## RbNb₃O₆(TeO₃)₂ in Pbcm
r²SCAN results
incompressibility: 70 GPa

## ScZr in P-6m2, (10-11) surface
the study of a molecule's splitting in DFT (r2SCAN, on a path from the gas that only a learned potential relaxed) results
remark: on the Zr side of (10−11)
r2SCAN E_act for surface dissociation of H₂ (gas-phase initial state): 0 eV

## HfPtAl in P-62m
r²SCAN results
incompressibility: 175 GPa

## Li₂Mn₃F₈ in P1̄
r2SCAN+U results
mean atomic volume: 12 Å^3/atom

## Sc₂S₃ in Fddd, P_S
the study of a defect (r2SCAN, against HSE06's band edges) results
mid-gap defect formation energy in the most favourable chemical-potential limit: 1.50 eV

## HfZn3 in P63/mmc, (0001) surface, slab: large
RPBE results
energy of hydrogen adsorption with the revised Perdew–Burke–Ernzerhof (RPBE) functional: -0.36 eV
E_ads of OH (RPBE): -1.81 eV
ΔE(*H) − ΔE(*OH) (GGA-RPBE): 1.45 eV

## Sr₂SnS₄ in Ama2
r²SCAN results
magnetic moment: 0.0 μB/atom

## CuCdGaS₃ in Cm, Ag_Cd
the study of a defect (r2SCAN, along one configuration coordinate) results
RT width of the acceptor PL band: 0.15 eV